Calculated properties

| compound | symmetry | functional | remark | formation energy per atom [eV atom⁻¹] |
|---|---|---|---|---|
| AsSeO | I4/mmm | r²SCAN | - | -0.3 |
| AlGaSnBi2 | P4/nmm, tetragonal | r²SCAN-L | doubtful: it includes the strain energy of another functional's geometry | 0.2 |
| Fe2Pt3Mn2 | C2/m, monoclinic | HSE06 | not the ground state | -0.5 |
| LaO2 | Fm-3m, cubic | PBEsol | - | -2.7 |